H at the symmetric Σ9 (221)[1-10] tilt GB in Cu (fcc), interstitial solute, N/A = 1.3 nm⁻²
functional: LAK + Landauer transport
remark: the same calculation in r2SCAN missed its lab check on pure metals' clean boundaries
added area-specific resistance vs. the undoped boundary: 0.023 fΩ m²
resistance-area product: 0.276 fΩ m²
mean probability of electron backscattering at the interface: 23.9 %
ballistic Landauer conductance per unit area: 0.8654 ×10¹⁵ S/m²

Ag substituting for Al at the Σ5 (310)[001] symmetric tilt grain boundary in CsCl-type NiAl, 3.86 solute atoms per nm²
functional: LAK + Landauer transport
remark: the same calculation in r2SCAN missed its lab check on pure metals' clean boundaries; the solute changed the boundary's structure; may not be converged
added area-specific resistance vs. the undoped boundary: 0.12 fΩ m²
resistance-area product: 0.715 fΩ m²
mean probability of electron backscattering at the interface: 41.6 %
ballistic Landauer conductance per unit area: 0.5823 ×10¹⁵ S/m²

interstitial C impurity at an asymmetric Σ27 grain boundary in fcc Rh, (1 -4 1)/(-11 -4 5), misorientation 35.4°, MLIP stability rank 3/129 (rank 1 most stable), solute coverage 1.09 atoms/nm²
functional: PBEsol + Landauer transport
remark: the same calculation in r2SCAN missed its lab check on pure metals' clean boundaries
added area-specific resistance vs. the undoped boundary: 0.022 fΩ m²
resistance-area product: 0.478 fΩ m²
electron reflection coefficient R (mean), (1 -4 1) side incidence: 52.9 %
electron reflection coefficient R (mean), (-11 -4 5) side incidence: 52.5 %
ballistic Landauer conductance per unit area: 1.104 ×10¹⁵ S/m²

Ta at a (11-21)[1-100] STGB in hcp Ru, substitutional solute on the Ru site, 4.77 atoms nm⁻²
functional: LAK + Landauer transport
remark: the same calculation in r2SCAN missed its lab check on pure metals' clean boundaries; may not be converged
added area-specific resistance vs. the undoped boundary: 0.231 fΩ m²
resistance-area product: 0.628 fΩ m²
mean probability of electron backscattering at the interface: 49.7 %
ballistic Landauer conductance per unit area: 0.7913 ×10¹⁵ S/m²

interstitial carbon in the asymmetric Σ75 52.2° grain boundary (3 -4 0)/(2 -11 10) of body-centred cubic molybdenum, MLIP stability rank 57/140 (rank 1 most stable), solute coverage 0.67 atoms/nm²
functional: PBEsol + Landauer transport
remark: the same calculation in r2SCAN missed its lab check on pure metals' clean boundaries
added area-specific resistance vs. the undoped boundary: 0.023 fΩ m²
resistance-area product: 0.930 fΩ m²
electron reflection coefficient R (mean), (3 -4 0) side incidence: 53.4 %
electron reflection coefficient R (mean), (2 -11 10) side incidence: 52.7 %
ballistic Landauer conductance per unit area: 0.5708 ×10¹⁵ S/m²

interstitial O at the asymmetric 52.2° grain boundary (3 -4 0)/(2 -11 10) (Σ75) in CsCl-type RuAl, site ranked 1 of 127 from the most stable by a learned potential, 0.75 solute atoms per nm²
functional: r2SCAN + Landauer transport
remark: this method missed its lab check on pure metals' clean boundaries
added area-specific resistance vs. the undoped boundary: 0.083 fΩ m²
resistance-area product: 1.42 fΩ m²
electron reflection coefficient R (mean), (3 -4 0) side incidence: 65.9 %
electron reflection coefficient R (mean), (2 -11 10) side incidence: 66.0 %
ballistic Landauer conductance per unit area: 0.4634 ×10¹⁵ S/m²

B at the Σ5 (210)[001] symmetric tilt grain boundary in fcc Ir, interstitial, 1.21 solute atoms per nm²
functional: PBEsol + Landauer transport
remark: the same calculation in r2SCAN missed its lab check on pure metals' clean boundaries; may not be converged
added area-specific resistance vs. the undoped boundary: 0 fΩ m²
resistance-area product: 0.448 fΩ m²
mean probability of electron backscattering at the interface: 48.1 %
ballistic Landauer conductance per unit area: 1.073 ×10¹⁵ S/m²